DFT results

ωB97M-V/SMD//B3LYP-D4 run on third intermediate in the aqueous cleavage of the B-N bond of B(NH2)2-NHB(NH2)2 (a cluster model of boron nitride) by acid hydrolysis with H3O⁺, 3 further explicit waters, etchant at 1 mol/L, associative path; at this point: adduct finished: Wiberg bond index of the B–N bond to the leaving group = 0.88, IAO atomic charge at the B centre = 0.81 e, leaving N atom charge (IAO) = -0.87 e, Wiberg bond order of the new B–O bond = 0.88